DFT results

Formula	Space group	Theory	Average Bader volume per Mg atom [Å3]	Average Bader volume per Zr atom [Å3]
ZrMg3	P4/nmm	r²SCAN	21.4	26.9